Simulation summary

formula  symmetry  system  theory  remark  result
HfIr3B4  P63/m  r2SCAN structure  r²SCAN + spin-orbit coupling + Boltzmann transport with a constant mean free path  not checked against measurements  three-axis average of the transverse orbital MR at a field-mean free path product of 100 T nm 0.87 %; three-axis average of the transverse orbital MR at a field-mean free path product of 1000 T nm 30 %; relative resistivity change from orbital motion in a longitudinal magnetic field, averaged over three axes at Bℓ = 100 T nm 0.48 %; relative resistivity change from orbital motion in a longitudinal magnetic field, averaged over three axes at Bℓ = 1000 T nm 17 %
hcp-Ru STGB (10-12)[1-210] with Re solute  -  substituting on the most open Ru site, one solute atom per 0.69 nm²  DFT-r2SCAN  this method missed its lab check  segregation energy relative to a substitutional site in bulk Ru (negative = favorable segregation) 0.02 eV
monoclinic HfO2 of space group P21/c doped with Ta at a 6.25% cation-site fraction and N at a 3.12% anion-site fraction  -  stress-free, one quasi-random Hf30Ta2O62N2 cell  HSE06 on r²SCAN+rVV10 geometries  not checked against measurements  computed band gap (counting any defect levels) 4.96 eV
gas-phase reaction CuCp(NMe3) → CuCp + NMe3  -  -  PBE0-D3(BJ)  this method missed its lab check  bond dissociation enthalpy, ΔH_298 147.2 kJ/mol; ΔrS(298 K, 1 bar) 136 J/(mol K)
substitutional Ta at the Mo site 2.4 Å below the Si-terminated (10-11) surface of hexagonal MoSi2  -  -  RPBE on rescaled rev-vdW-DF2 geometries  the same calculation in rev-vdW-DF2 missed its lab check on pure metals  ΔE_sub (Ta from Ta(s), Mo to Mo(s)) 0.32 eV; segregation energy relative to the equivalent site 4.6 Å below the surface (negative if this site is favored) 0.21 eV
missing oxygen atom near the interface of o-Hf0.5Zr0.5O2(100) on a-SiO2  -  0.3 Å into the orthorhombic Hf0.5Zr0.5O2 from interface 1, at a site bonded to 1 Hf + 1 Si + 1 Zr  HISS  one site in one model; a metastable level in HSE06; the same calculation in HSE06 missed its lab check  defect charge transition energy (+2/+1) above the valence band edge of orthorhombic Hf0.5Zr0.5O2 5.31 eV; defect charge transition energy (+1/0) above the valence band edge of orthorhombic Hf0.5Zr0.5O2 3.77 eV
clean TiN(100) surface  -  C atom (bonded to 3 H and N; one of 8 alike) of intact adsorbed Hf(NMe2)4, coverage 0.86 per nm²  r²SCAN+rVV10  -  shortest C–H bond length 1.09 Å; longest C-H bond distance 1.10 Å; C–N bond length 1.46 Å; z coordinate relative to the highest non-hydrogen atom of the slab without adsorbate 3.0 Å
gaseous MoCl(CO)4  -  name: tetracarbonylchloromolybdenum  ωB97X-D3(BJ)  -  Hirshfeld partial charge on molybdenum 0.36 e; Hirshfeld partial charge on chlorine -0.27 e; minimum Hirshfeld charge on a single CO ligand -0.06 e; highest sum of the C and O Hirshfeld charges within one carbonyl ligand 0.04 e; spin population (Hirshfeld) of the molybdenum atom 0.59; spin population (Hirshfeld) of the chlorine atom 0.08
Al4C6Zr3  R-3m, No. 166  r2SCAN structure  r²SCAN + spin-orbit coupling  -  areal ballistic conductance for transport normal to the (0001) plane 0.0727 ×10¹⁵ S/m²; areal ballistic conductance for transport normal to the (10-10) plane 0.243 ×10¹⁵ S/m²; areal ballistic conductance for transport normal to the (11-20) plane 0.248 ×10¹⁵ S/m²; areal ballistic conductance for transport normal to the (10-11) plane 0.242 ×10¹⁵ S/m²
gas-phase reaction SnMe4 + NH3 → SnMe3(NH2) + CH4  -  -  CCSD(T)//PBE0-D3(BJ)  not checked against measurements  ΔrH(298 K) -21.3 kJ/mol
p(2×2)-O/Ir(111) (0.25 ML, fcc hollow)  -  C atom (bonded to H and 2 O) of intact adsorbed HCOOH, coverage 0.98 per nm²  PBEsol ΔSCF on r²SCAN+rVV10 geometries  -  binding energy of the C 1s photoemission line (zero at the Fermi level, calibrated using one measured line) 287.42 eV
Si on W's site in free-standing monolayer 2H-WSe2  -  -  DFT-HSE06  a charge is only barely stable; such values missed their lab check  (+/0) thermodynamic transition level above the valence band edge 0.05 eV; donor ionization energy (+/0) 2.02 eV; defect level ε(+1/0) with respect to the vacuum level -5.42 eV